{"formula": "CsTaS3", "sg": "P6_3mc, #186", "xc": "r2SCAN", "mean mass of the heavier carrier [mₑ]": 1.79}
{"formula": "B2 TbTl", "xc": "PBEsol", "resistivity at 300 K [μΩ cm]": 35.0}